Computed values

formula, symmetry, case, theory, remark, surface energy [J/m^2]
AgF6Te (110), Fm-3m, slab thickness = 9.1 Å, TM, doubtful: it includes the strain energy of another functional's geometry, 0.25